First-principles data

Crystal  Symmetry  Theory  Total-energy difference E − E_P321 [meV per atom]
MoAl₅  P6₃22, #182  PET-MAD-S 1.6 (machine-learned potential)  -0.46